Task: estimate the LAK result for the vanadium platinum boride V3PtB4 (No. 47) (+3% biaxial strain in the (001) plane).
Answer: D(E) averaged from about 0.2 eV below to about 0.2 eV above E_F 0.675 states/eV per atom